DFT results

* Sr3Al3Si2TaO14 [P321], neutral O interstitial, 46-atom cell, from the pure elements: LDA (remark: doubtful: it includes the strain energy of another functional's geometry) formation enthalpy 0.50 eV
* cesium hexachlorostannate [#225], neutral chlorine vacancy (V_Cl), relative to the pure elements, supercell of 36 atoms: PET-OMat-S (machine-learned potential) formation enthalpy 2.12 eV
* PdSe2 [Pa-3], neutral Pd vacancy, 24-atom cell, Pd-rich: PET-MAD-S 1.6 (machine-learned potential) formation enthalpy 0.64 eV
* melilite-type ZnBa2Ge2O7, neutral barium vacancy (V_Ba), relative to the pure elements, supercell of 24 atoms: GGA-PBEsol formation enthalpy 9.96 eV
* Li2O [Fm-3m], neutral Li vacancy, 48-atom cell, Li-rich: GGA-PBE (remark: doubtful: it includes the strain energy of another functional's geometry) formation enthalpy 3.44 eV
* cuprite-type silver oxide [#224], neutral silver vacancy (V_Ag), oxygen-rich, 48 atoms/cell: MACE-MPA-0 (machine-learned potential) formation enthalpy 0.03 eV
* ordered SnS1.5Se0.5 [#156], neutral sulfur vacancy (V_S) (site 5 of 6), relative to the pure elements, supercell of 36 atoms: LDA (remark: doubtful: it includes the strain energy of another functional's geometry) formation enthalpy 1.46 eV
* InCu3O2 [R-3m], neutral O interstitial, 24-atom cell, from the pure elements: MACE-MPA-0 (machine-learned potential) formation enthalpy -1.62 eV